[RPBE at r²SCAN's lattice] β-Ga2O3, Be–Zr complex (Be_{Ga}–Zr_{Ga}), charge 0, at a 4-fold site of Ga and a 6-fold site of Ga, C1 symmetry, atom: the defect's Be, with 4 O as neighbours: single-atom (Einstein) wavenumber (stiffest axis, with all other atoms held) = 699 cm-1